We ran vdW-DF3-opt2 on RuGe [P6$_3$/mmc] (started as NiAs type) (remark: doubtful: it includes the strain energy of another functional's geometry) and found that its ΔE relative to P213 is 138.5 meV per atom. We ran PET-OMat-S (machine-learned potential) on NiGe [C2/m] and found that its ΔE relative to P213 is -24.68 meV per atom. When TaGe [Immm] is calculated with RPA@r2SCAN, the ΔE relative to P213 is 81.21 meV per atom. We ran PET-OMAD-S (machine-learned potential) on PtTi [R-3m] and found that its ΔE relative to P213 is 231.2 meV per atom.